Task: estimate the GGA-PBEsol result for orthorhombic LuInO3 (space group Pnma).
Answer: ΔEf -2.55 eV per atom

Q: What does optB88-vdW give for Sr3Ca5 (space group R-3m) (remark: doubtful: it includes the strain energy of another functional's geometry)?
A: The ΔEf is 0.02 eV per atom.

Q: What does vdW-DF2 give for BaNiGe (space group Pnma)?
A: The ΔEf is -0.55 eV per atom.

Task: estimate the DFT-LDA result for Sc3Ni2Ga (space group P4/mmm) (remark: doubtful: it includes the strain energy of another functional's geometry).
Answer: ΔEf -0.55 eV per atom

Q: What does PET-OMAD-S (machine-learned potential) give for tetragonal Rh2Pt (space group I4/mmm)?
A: The ΔEf is -0.03 eV per atom.

Q: What does optB88-vdW give for cubic Ag3AuSn4Sb4 (space group P-43m)?
A: The ΔEf is 0.11 eV per atom.

Task: estimate the rev-vdW-DF2 result for a 2D sheet of monoclinic Hf3S2SeTe3 (space group Cm) (1-layer) (remark: doubtful: it includes the strain energy of another functional's geometry).
Answer: ΔEf -1.16 eV per atom

Q: What does r²SCAN give for orthorhombic MnFe2Ni4Ga (space group Amm2)?
A: The ΔEf is -0.16 eV per atom.

Q: What does r²SCAN give for tetragonal Hf5CN4 (space group I4/mmm)?
A: The ΔEf is -1.76 eV per atom.

Q: What does DFT-LDA give for tetragonal zirconium titanate (ZrTiO4) (space group I41md) (remark: doubtful: it includes the strain energy of another functional's geometry)?
A: The ΔEf is -3.54 eV per atom.
In the lab, ZrTiO4 (Pbcn) shows a formation enthalpy of -2024.1 kJ/mol (298 K).

Task: estimate the MACE-MPA-0 (machine-learned potential) result for SrOsO3 (space group C2/m).
Answer: ΔEf -2.01 eV per atom

Q: What does HSE give for hexagonal TiHfZr7 (space group P-6m2)?
A: The ΔEf is 0.02 eV per atom.